supported Fe_5 cluster on a single layer of MoTe2, lowest total energy among the structures sampled, no cluster-surface reaction | rev-vdW-DF2 (remark: the same calculation in r2SCAN+rVV10 missed its lab check; rests on an intact structure that is metastable against reacting with the surface) | dissociation energy into adsorbed 3-atom and 2-atom clusters 0.46 eV